Calculated properties

dissociation of adsorbed CH3CHCH into adsorbed CH3CCH and H on Mo(321) by harmonic transition-state theory on r2SCAN+rVV10//rev-vdW-DF2 (remark: the same calculation in rev-vdW-DF2 missed its lab check on barriers; no saddle was found on the path) -> log10 k_fwd (s⁻¹) at 200 °C 11.8, log10 k_fwd (s⁻¹) at 300 °C 12.3, log10 k_fwd (s⁻¹) at 400 °C 12.6, log10 of the reverse reaction rate per site in s⁻¹ at unit coverages and 300 °C 1.6
breakdown of CH3CO already adsorbed on ruthenium (10-15) into CH3* and CO* by harmonic transition-state theory on r2SCAN+rVV10//rev-vdW-DF2 (remark: the same calculation in rev-vdW-DF2 missed its lab check on barriers) -> log10 k_fwd (s⁻¹) at 200 °C 6.9, log10 k_fwd (s⁻¹) at 300 °C 8.1, log10 k_fwd (s⁻¹) at 400 °C 9.0, log10 of the reverse reaction rate per site in s⁻¹ at unit coverages and 300 °C -0.3